Simulation summary

the aqueous conversion of [VO(C2HO4)(C2H2O4)(OH)(H2O)2]⁺ (distorted octahedral, singlet, ligand bound by 2 carboxyl O, protonated at carboxyl O ×3) to [VO(C2HO4)(C2H2O4)(OH)(H2O)]⁺ (octahedral, singlet, ligand bound by 3 carboxyl O, protonated at carboxyl O ×3) (balanced by liquid water; ligand, in any protonation state: oxalate) was studied in LC-ωPBE-D3(BJ)/SMD//B3LYP-D4 with no outer waters (remark: not checked against measurements), where its ΔG°(25 °C) equals -1.4 kJ mol⁻¹. the aqueous conversion of [Sn(C2H7NO)(OH)(H2O)]⁺ (distorted seesaw, singlet, ligand bound by 1 alcohol OH and 1 amine N, protonated at coordinated alcohol O) to [Sn(C2H6NO)(H2O)2]⁺ (seesaw, singlet, ligand bound by 1 alcohol O and 1 amine N) (balanced by liquid water; ligand, in any protonation state: ethanolamine) was studied in ωB97M-V/SMD//B3LYP-D4 with no outer waters (remark: not checked against measurements), where its ΔG°(25 °C) equals 4.1 kJ mol⁻¹. the aqueous conversion of [MoO(C5H7O2)(OH)2(H2O)] (distorted octahedral, doublet, ligand bound by 2 carbonyl O) to [MoO(C5H7O2)(OH)2] (square pyramidal, doublet, ligand bound by 2 carbonyl O) (balanced by liquid water; ligand, in any protonation state: acetylacetonate) was studied in ωB97M-V/SMD//B3LYP-D4 with no outer waters (remark: not checked against measurements), where its ΔG°(25 °C) equals -2.9 kJ mol⁻¹. Within ωB97M-V/SMD//B3LYP-D4 with 12 explicit outer waters and a learned potential's vibrations, the aqueous conversion of [TiO(C3H3O4)(H2O)3]⁺ (octahedral, singlet, ligand bound by 2 carboxyl O, protonated at carboxyl O) to [Ti(C3H3O4)(OH)2(H2O)3]⁺ (octahedral, singlet, ligand bound by 1 carboxyl O, protonated at carboxyl O) (balanced by liquid water; ligand, in any protonation state: malonate) (remark: not checked against measurements; unsure by about 10 kJ/mol) is found to have a ΔG°(25 °C) of 7.0 kJ mol⁻¹. the aqueous conversion of [WF(OH)5]²⁻ (octahedral, triplet) to [WO2F(OH)]²⁻ (square planar, singlet) (reaction balanced with liquid water) was studied in PBE0-D3(BJ)/SMD//B3LYP-D4 with no outer waters (remark: not checked against measurements), where its ΔG°(25 °C) equals 6.1 kJ mol⁻¹. the aqueous conversion of [Co(C6H5N3)2(H2O)4]²⁺ (octahedral, quartet, ligand bound by 2 ring N, protonated at ring N ×2) to [Co(C6H5N3)2(H2O)3]²⁺ (trigonal bipyramidal, quartet, ligand bound by 2 ring N, protonated at ring N ×2) (balanced by liquid water; ligand, in any protonation state: benzotriazole) was studied in LC-ωPBE-D3(BJ)/SMD//B3LYP-D4 with no outer waters (remark: not checked against measurements), where its ΔG°(25 °C) equals 17.5 kJ mol⁻¹. Within PBE0-D3(BJ)/SMD//B3LYP-D4 with no outer waters, the aqueous conversion of [Ce(C2H5O7P2)(OH)(H2O)4] (dodecahedral, singlet, ligand bound by 3 phosphoryl O, protonated at alcohol O and phosphoryl O) to [Ce(C2H5O7P2)(OH)(H2O)4] (square antiprismatic, singlet, ligand bound by 1 alcohol O and 2 phosphoryl O, protonated at phosphoryl O ×2) (ligand, in any protonation state: 1-hydroxyethane-1,1-diphosphonate) (remark: not checked against measurements) is found to have a ΔG°(25 °C) of -2.9 kJ mol⁻¹. the aqueous conversion of [Ce(CH3O3S)(H2O)8]²⁺ (tricapped trigonal prismatic, doublet, ligand bound by 1 sulfuryl O) to [Ce(CH3O3S)(H2O)7]²⁺ (square antiprismatic, doublet, ligand bound by 1 sulfuryl O) (balanced by liquid water; ligand, in any protonation state: methanesulfonate) was studied in ωB97M-V/SMD//B3LYP-D4 with no outer waters (remark: not checked against measurements), where its ΔG°(25 °C) equals -1.9 kJ mol⁻¹. Within r2SCAN-D4/SMD//B3LYP-D4 with no outer waters, the aqueous conversion of [Fe(C7H4O3)(H2O)4]⁺ (octahedral, sextet, ligand bound by 1 carboxyl O and 1 phenolic O) to [Fe(C7H5O3)(OH)(H2O)3]⁺ (octahedral, sextet, ligand bound by 1 carboxyl O and 1 phenolic O, protonated at carboxyl O) (balanced by liquid water; ligand, in any protonation state: salicylate) (remark: not checked against measurements) is found to have a ΔG°(25 °C) of 21.6 kJ mol⁻¹. Within r2SCAN-D4/SMD//B3LYP-D4 with no outer waters, the aqueous conversion of [Ru(HO2)3(H2O)3]⁺ (distorted octahedral, singlet, ligand bound by 3 O, protonated at O ×3) to [Ru(HO2)3(H2O)3]⁺ (octahedral, triplet, ligand bound by 3 O, protonated at O ×3) (ligand, in any protonation state: peroxide) (remark: not checked against measurements; a structure keeps a stray imaginary mode) is found to have a ΔG°(25 °C) of 20.4 kJ mol⁻¹. Within r2SCAN-D4/SMD//B3LYP-D4 with no outer waters, the aqueous conversion of [BaBr(H2O)7]⁺ (distorted dodecahedral, singlet) to [BaBr(H2O)6]⁺ (pentagonal bipyramidal, singlet) (reaction balanced with liquid water) (remark: not checked against measurements) is found to have a ΔG°(25 °C) of 9.6 kJ mol⁻¹. Within r2SCAN-D4/SMD//B3LYP-D4 with no outer waters, the aqueous conversion of [Ce(C7H5O2)(H2O)7]²⁺ (capped square antiprismatic, doublet, ligand bound by 2 carboxyl O) to [Ce(C7H5O2)(H2O)8]²⁺ (tricapped trigonal prismatic, doublet, ligand bound by 1 carboxyl O) (balanced by liquid water; ligand, in any protonation state: benzoate) (remark: not checked against measurements; Ce's f orbital was held fixed, which can move it by several kJ/mol) is found to have a ΔG°(25 °C) of 5.1 kJ mol⁻¹. Within r2SCAN-D4/SMD//B3LYP-D4 with no outer waters, the aqueous conversion of [Hf(C6H4O2)2(H2O)3] (distorted pentagonal bipyramidal, singlet, ligand bound by 4 phenolic O) to [Hf(C6H4O2)(C6H5O2)(OH)(H2O)2] (pentagonal bipyramidal, singlet, ligand bound by 3 phenolic O and 1 phenolic OH, protonated at coordinated phenolic O) (balanced by liquid water; ligand, in any protonation state: catecholate) (remark: not checked against measurements) is found to have a ΔG°(25 °C) of 6.5 kJ mol⁻¹. Within LC-ωPBE-D3(BJ)/SMD//B3LYP-D4 with no outer waters, the aqueous conversion of [WO2(C2HO4)(C2O4)(H2O)]⁻ (distorted octahedral, singlet, ligand bound by 3 carboxyl O, protonated at carboxyl O) to [WO(C2O4)2(OH)]⁻ (octahedral, singlet, ligand bound by 4 carboxyl O) (balanced by liquid water; ligand, in any protonation state: oxalate) (remark: not checked against measurements) is found to have a ΔG°(25 °C) of -4.9 kJ mol⁻¹. Within ωB97M-V/SMD//B3LYP-D4 with 12 explicit outer waters and a learned potential's vibrations, the aqueous conversion of [Ce(C2H6O7P2)(OH)(H2O)5]⁺ (dodecahedral, singlet, ligand bound by 2 phosphoryl O, protonated at alcohol O and phosphoryl O ×2) to [Ce(C2H5O7P2)(H2O)7]⁺ (capped square antiprismatic, singlet, ligand bound by 2 phosphoryl O, protonated at alcohol O and phosphoryl O) (balanced by liquid water; ligand, in any protonation state: 1-hydroxyethane-1,1-diphosphonate) (remark: not checked against measurements; unsure by about 10 kJ/mol) is found to have a ΔG°(25 °C) of 2.0 kJ mol⁻¹. Within r2SCAN-D4/SMD//B3LYP-D4 with no outer waters, the aqueous conversion of [VF3(OH)(H2O)2]⁻ (distorted octahedral, triplet) to [VF3(OH)]⁻ (tetrahedral, triplet) (balanced by liquid water) (remark: not checked against measurements) is found to have a ΔG°(25 °C) of 14.6 kJ mol⁻¹.